rhombohedral RhTi3Te5 (R3m, no. 160) / r²SCAN+rVV10 / heat of formation -0.70 eV atom⁻¹
orthorhombic manganous bicarbonate (Pbca, no. 61) / r²SCAN+U+rVV10 / maximum local magnetic moment 4.23 μB / μ_0M 0.00 T / energy by which FM order is favored over the best competing order -8 meV per magnetic atom
tetragonal FeHf2Ta3O12 (I-4m2, no. 119) / DFT (PBE) / maximum local magnetic moment 3.24 μB / μ_0M 0.18 T / absolute value of the spin polarization at E_F 58 % / energy by which FM order is favored over the best competing order 0.0 meV per magnetic atom
rhombohedral dirhodium trisulfide (R-3c, no. 167) / r2SCAN meta-GGA / heat of formation -0.63 eV atom⁻¹; vs experimental value: Rh2S3 (Pbcn): formation enthalpy -262.47 kJ/mol, or -0.54406 eV/atom (298 K)
monoclinic Mg2FeGeO6 (Cc, no. 9) / r2SCAN meta-GGA / magnetic moment per atom 0.00 μB per atom
orthorhombic sodium cobalt oxide (Pna21, no. 33) / r2SCAN meta-GGA / calculated minimum direct band gap 0.55 eV
trigonal LiOsWO6 (P321, no. 150), compare: mixture / PBEsol against the same mixture / ΔE vs. competing-phase mixture (PBEsol) 39 meV per atom
triclinic Cs5MnS3I (P1, no. 1) / DFT (PBE) / density 3.25 g/cc / energy relative to competing phases 91 meV per atom / cohesive energy E_c 2.84 eV atom⁻¹
HgMo6S8 Chevrel phase / r2SCAN meta-GGA / mean atomic volume 18.7 Å³ per atom
monoclinic Cs3PO3S (P21/m, no. 11), gap: HSE06, wavelength: 589, thickness: 500 / r²SCAN with independent particles and HSE06's gap, at long wavelengths / index of refraction n(λ → ∞) at the independent-particle level 1.75 / zero-frequency birefringence at the independent-particle level 0.056
triclinic Ta7Te24I10 (P-1, no. 2) / r²SCAN+rVV10 / density 6.71 g/cc / energy relative to competing phases 1 meV per atom / cohesive energy E_c 3.59 eV atom⁻¹ / density of states at the Fermi level 0.21 per eV per atom
CdCr2O7 (R-3c) / r²SCAN+U / heat of formation -1.59 eV atom⁻¹
triclinic Mg2Co2O(OH)7 (P1, no. 1) / r2SCAN meta-GGA / heat of formation -1.51 eV atom⁻¹
Cs4ZrSe4 (I-42m) / DFT (PBE) / calculated minimum direct band gap 2.43 eV
rhombohedral lithium tetrahydridoberyllate (R-3, no. 148) / r2SCAN meta-GGA / density 0.71 g/cc / energy relative to competing phases 24 meV per atom / cohesive energy E_c 2.66 eV atom⁻¹
hexagonal Tl3Hf2Br9 (P63/m, no. 176) / rev-vdW-DF2 / calculated band-gap energy 0.47 eV
LiY(BH4)4 (P-42m) / r²SCAN+rVV10 / mean atomic volume 9.4 Å³ per atom
cubic Cs2NaGaF6 (Fm-3m, no. 225) / DFT (PBEsol) / isochoric thermal pressure coefficient γ_V at room temperature calculated with PBEsol 3.93 MPa/K
trigonal Ba2MnTcO6 (P-3m1, no. 164) / r2SCAN meta-GGA / density 6.52 g/cc / energy relative to competing phases 23 meV per atom / cohesive energy E_c 5.56 eV atom⁻¹
monoclinic LiBPO4F (Cc, no. 9) / r2SCAN meta-GGA / mean atomic volume 10.7 Å³ per atom
monoclinic Na3InV2O8 (C2/m, no. 12) / HSE06 hybrid DFT / calculated band-gap energy 4.89 eV
tetragonal YFeSi (P4/nmm, no. 129), no spin / r2SCAN meta-GGA / mean atomic volume 17.6 Å³ per atom
antiperovskite Sr3GeO (Pnma, no. 62) / DFT (PBE) / heat of formation -1.42 eV atom⁻¹
6H-TlNiF3 / r2SCAN meta-GGA / density 7.54 g/cc / energy relative to competing phases -8 meV per atom / cohesive energy E_c 4.02 eV atom⁻¹